DFT results

At the PBE0-D3(BJ) on r2SCAN+rVV10 geometries level, the reaction Hf-O + CH3OH → Hf-OCH3 + H-O of one molecule with one Hf-O bond in amorphous HfO2 (at one 1.92 Å bond picked for a low transition state, with the attacked Hf bonded to 7 O, and the leaving O to 2 Hf at an angle of 113° to the bond) (remark: a learned potential made the glass) shows a calculated HOMO–LUMO gap at Γ of the initial molecule-free cell of 6.44 eV.
At the PBE0-D3(BJ) on r2SCAN+rVV10 geometries level, the reaction Si-O + HF → Si-F + H-O of one molecule with one Si-O bond in Si32C16O48H32 supercell representing OSG (SiCOH) with one CH2 bridge per three oxygen bridges (single typical site: bond length 1.63 Å, Si under attack with 4 O neighbors, departing O with 2 Si neighbors and a bond angle of 144°) (remark: the glass is a bond-switching model) shows a calculated HOMO–LUMO gap at Γ of the initial molecule-free cell of 7.01 eV, a calculated Γ-point band gap of the supercell in the pre-reaction complex of 7.06 eV and a calculated Γ-point electronic gap of the cell in the reaction's final state of 7.07 eV.
At the PBE0-D3(BJ) on r2SCAN+rVV10 geometries level, the reaction Si-O + HCl → Si-Cl + H-O of one molecule with one Si-O bond in H-free a-SiO_xC_y with 9 at.% C (cell composition Si42C10O64) (attack at Si bearing 3 O and 1 C, leaving O attached to 2 Si with a bond angle of 125°, at one 1.68 Å bond selected for a low-energy product) (remark: the glass is a bond-switching model) shows a calculated HOMO–LUMO gap at Γ of the initial molecule-free cell of 7.16 eV, a calculated Γ-point band gap of the supercell in the pre-reaction complex of 7.21 eV, a calculated transition-state band gap at Γ of 6.70 eV and a calculated Γ-point electronic gap of the cell in the reaction's final state of 7.29 eV.
According to PBE0-D3(BJ) on r2SCAN+rVV10 geometries, the reaction Si-CH3 + HCl → Si-Cl + CH4 of one molecule with one Si-CH3 bond in organosilicate glass (SiCOH) with CH3/Si = 1 (Si22C22O33H66 model) (one bond selected for low E_product, r = 1.85 Å, θ(Si–C–X) = 110°/111°/112°, nearest neighbors of attacked Si: 2 O and 2 C, of leaving C: 3 H and 1 Si) (remark: the glass is a bond-switching model) has a calculated HOMO–LUMO gap at Γ of the initial molecule-free cell of 7.66 eV, a calculated Γ-point band gap of the supercell in the pre-reaction complex of 7.66 eV, a calculated transition-state band gap at Γ of 6.40 eV and a calculated Γ-point electronic gap of the cell in the reaction's final state of 7.65 eV.
At the PBE0-D3(BJ) on r2SCAN+rVV10 geometries level, the reaction Si-CH3 + NH3 → Si-NH2 + CH4 of one molecule with one Si-CH3 bond in methyl-terminated OSG (SiCOH) with Me/Si ≈ 0.33 (Si30C10O55H30 cell) (one representative site, d(Si–C) = 1.83 Å, attacked Si bound to 3 O + 1 C, leaving C to 3 H + 1 Si, ∠Si–C–X = 110°, 111°, 111°) (remark: the glass is a bond-switching model) shows a calculated HOMO–LUMO gap at Γ of the initial molecule-free cell of 8.00 eV, a calculated Γ-point band gap of the supercell in the pre-reaction complex of 6.83 eV, a calculated transition-state band gap at Γ of 6.63 eV and a calculated Γ-point electronic gap of the cell in the reaction's final state of 6.92 eV.
At the PBE0-D3(BJ) on r2SCAN+rVV10 geometries level, the reaction Si-C + CH3OH → Si-OCH3 + H-C of one molecule with one Si-C bond in amorphous Si36N22C28H54 (SiCN:H, [H] = 39 at.%) (one representative site, d(Si–C) = 1.89 Å, attacked Si bound to 3 N + 1 C, leaving C to 2 H + 2 Si, ∠Si–C–X = 107°, 110°, 115°) (remark: the glass is a bond-switching model) shows a calculated HOMO–LUMO gap at Γ of the initial molecule-free cell of 5.46 eV, a calculated Γ-point band gap of the supercell in the pre-reaction complex of 5.52 eV, a calculated transition-state band gap at Γ of 5.43 eV and a calculated Γ-point electronic gap of the cell in the reaction's final state of 5.43 eV.
According to PBE0-D3(BJ) on r2SCAN+rVV10 geometries, the reaction Si-O + HF → Si-F + H-O of one molecule with one Si-O bond in amorphous SiO2 of ordinary density, built by bond switching (at one 1.64 Å bond picked for a low product, with the attacked Si bonded to 4 O, and the leaving O to 2 Si at an angle of 143° to the bond) (remark: the glass is a bond-switching model) has a calculated HOMO–LUMO gap at Γ of the initial molecule-free cell of 8.31 eV, a calculated Γ-point band gap of the supercell in the pre-reaction complex of 8.31 eV, a calculated transition-state band gap at Γ of 8.24 eV and a calculated Γ-point electronic gap of the cell in the reaction's final state of 8.29 eV.
According to r2SCAN+rVV10, the reaction Si-CH3 + HF → Si-F + CH4 of one molecule with one Si-CH3 bond in porous organosilicate glass (SiCOH) with two methyl groups to three Si (modelled as Si27C18O45H54) (at one 1.84 Å bond picked as typical, with the attacked Si bonded to 3 O and 1 C, and the leaving C to 3 H and 1 Si at angles of 111°, 111° and 111° to the bond) (remark: the glass is a bond-switching model) has a calculated HOMO–LUMO gap at Γ of the initial molecule-free cell of 6.33 eV, a calculated Γ-point band gap of the supercell in the pre-reaction complex of 6.42 eV, a calculated transition-state band gap at Γ of 6.28 eV and a calculated Γ-point electronic gap of the cell in the reaction's final state of 6.34 eV.
At the PBE0-D3(BJ) on r2SCAN+rVV10 geometries level, the reaction Si-O + HCl → Si-Cl + H-O of one molecule with one Si-O bond in phosphorus-doped oxide (PSG) with 1 P per 8 Si (Si32P4O74 cell) (single 1.63 Å bond picked for low TS energy, attacked Si 4-fold coordinated by O, leaving O 2-fold coordinated by Si, bond angle at that O 137°) (remark: the glass is a bond-switching model; the highest of 2 saddles) shows a calculated transition-state band gap at Γ of 7.74 eV.
At the PBE0-D3(BJ) on r2SCAN+rVV10 geometries level, the reaction Si-O + HCl → Si-Cl + H-O of one molecule with one Si-O bond in fluorosilicate glass (SiOF) with 7% F (modelled as Si36F8O68) (at one 1.6 Å bond picked as typical, with the attacked Si bonded to 3 O and 1 F, and the leaving O to 2 Si at an angle of 136° to the bond) (remark: the glass is a bond-switching model; the highest of 2 saddles) shows a calculated transition-state band gap at Γ of 7.20 eV.
At the PBE0-D3(BJ) on r2SCAN+rVV10 geometries level, the reaction Si-O + H2O → Si-OH + H-O of one molecule with one Si-O bond in vitreous Na2Si2O5 (at one 1.67 Å bond selected for low product energy, attacked Si coordinated by 4 O, leaving O by 2 Si and 1 Na, its other bonds at 92° and 150° to the breaking bond) (remark: a learned potential made the glass) shows a calculated HOMO–LUMO gap at Γ of the initial molecule-free cell of 6.20 eV, a calculated Γ-point band gap of the supercell in the pre-reaction complex of 6.20 eV, a calculated transition-state band gap at Γ of 5.41 eV and a calculated Γ-point electronic gap of the cell in the reaction's final state of 6.11 eV.
According to r2SCAN+rVV10, the reaction Si-N + HF → Si-F + H-N of one molecule with one Si-N bond in Si-rich hydrogenated amorphous silicon nitride (a-SiN:H, 13 at.% H, Si52N56H16 supercell) (at one 1.79 Å bond picked for a low product, with the attacked Si bonded to 3 N and 1 Si, and the leaving N to 3 Si at angles of 111° and 128° to the bond) (remark: the glass is a bond-switching model; the highest of 2 saddles) has a calculated transition-state band gap at Γ of 2.69 eV.